Computed values

Q: What does GGA-PBE give for Fe7Co (space group #10) (+0.8% (100) biaxial strain)?
A: The longest distance from Co to its first shell of neighbours is 2.471 Å and the strain normal to the (100) plane is -0.564 %.

Task: estimate the GGA-PBE result for CoNiSn2 (space group #25) (uniaxial strain ε = +2.4% along [100]).
Answer: longest distance from Co to its first shell of neighbours 3.051 Å and mean transverse strain -1.111 %

Q: What does GGA-PBE give for CoPtNi2Si4 (space group #11) (-0.8% (001) biaxial strain)?
A: The longest distance from Co to its first shell of neighbours is 2.837 Å and the strain normal to the (001) plane is 0.727 %.

Q: What does GGA-PBE give for NiCo3Si8 (space group #65)?
A: The longest distance from Co to its first shell of neighbours is 2.328 Å.

Q: What does GGA-PBEsol give for FeCoPtNi (space group #47) (uniaxial strain ε = -2% along [010])?
A: The longest distance from Co to its first shell of neighbours is 2.591 Å and the mean transverse strain is 0.788 %.

Q: What does r²SCAN give for CoWP (space group #62) (uniaxial strain ε = +0.5% along [010])?
A: The longest distance from Co to its first shell of neighbours is 2.325 Å and the mean transverse strain is -0.154 %.

Task: estimate the GGA-PBE result for CoNi3Si8 (space group #47) (-1% (001) biaxial strain).
Answer: longest distance from Co to its first shell of neighbours 2.317 Å and strain normal to the (001) plane 0.801 %

Task: estimate the GGA-PBEsol result for Co3Pt2Ni3 (space group Pm) (+3% uniaxial strain along [010]).
Answer: longest distance from Co to its first shell of neighbours 2.658 Å and mean transverse strain -0.870 %

Q: What does GGA-PBE give for Na2CoRuO4 (space group #12) (+2.4% (100) biaxial strain)?
A: The longest distance from Co to its first shell of neighbours is 2.182 Å and the strain normal to the (100) plane is -1.759 %.

Task: estimate the GGA-PBEsol result for orthorhombic Co2P (+2.4% (100) biaxial strain).
Answer: longest distance from Co to its first shell of neighbours 2.989 Å and strain normal to the (100) plane -3.459 %

Task: estimate the GGA-PBEsol result for HfCoIr2Si4 (space group Pm) (-1.5% biaxial strain in the (001) plane).
Answer: longest distance from Co to its first shell of neighbours 2.352 Å and strain normal to the (001) plane 1.590 %

Task: estimate the r²SCAN result for CoNiCuAl3 (space group Cmcm).
Answer: longest distance from Co to its first shell of neighbours 2.943 Å

Q: What does GGA-PBEsol give for CoP4 (space group Immm)?
A: The longest distance from Co to its first shell of neighbours is 2.317 Å.

Task: estimate the GGA-PBE result for Fe4Co3Pt (space group Cmmm) (+2% uniaxial strain along [010]).
Answer: longest distance from Co to its first shell of neighbours 2.496 Å and mean transverse strain -0.935 %

Q: What does GGA-PBE give for TiCoCu2 (space group #47) (uniaxial strain ε = -0.75% along [100])?
A: The longest distance from Co to its first shell of neighbours is 2.638 Å and the mean transverse strain is 0.228 %.

Task: estimate the GGA-PBEsol result for Ti2CoNiSi2 (space group Amm2) (-1.5% biaxial strain in the (010) plane).
Answer: longest distance from Co to its first shell of neighbours 2.898 Å and strain normal to the (010) plane 1.263 %

Q: What does LDA give for FeCoB (space group Ima2) (+0.75% biaxial strain in the (001) plane)?
A: The longest distance from Co to its first shell of neighbours is 2.633 Å and the strain normal to the (001) plane is -0.650 %.

Q: What does GGA-PBE give for Li2CoCl4 (space group #65) (-3% (001) biaxial strain)?
A: The longest distance from Co to its first shell of neighbours is 2.462 Å and the strain normal to the (001) plane is 1.435 %.

Task: estimate the LDA result for Fe3Co (space group #65) (uniaxial strain ε = +0.75% along [001]).
Answer: longest distance from Co to its first shell of neighbours 2.389 Å and mean transverse strain -0.200 %

Task: estimate the GGA-PBEsol result for MnFeCo2Ni4 (space group Pmm2).
Answer: longest distance from Co to its first shell of neighbours 2.485 Å

Q: What does r²SCAN give for CoAu2CuSn4 (space group #10) (uniaxial strain ε = -0.75% along [001])?
A: The longest distance from Co to its first shell of neighbours is 2.657 Å and the mean transverse strain is 0.260 %.

Task: estimate the GGA-PBEsol result for Fe2CoNiB4 (space group Pm) (+2% biaxial strain in the (010) plane).
Answer: longest distance from Co to its first shell of neighbours 2.160 Å and strain normal to the (010) plane -1.992 %

Q: What does GGA-PBE give for WCo7 (space group #25) (+0.5% (100) biaxial strain)?
A: The longest distance from Co to its first shell of neighbours is 2.657 Å and the strain normal to the (100) plane is -0.406 %.

Task: estimate the PBE+D3(BJ) result for CoCuSb6 (space group Pmn21).
Answer: longest distance from Co to its first shell of neighbours 2.688 Å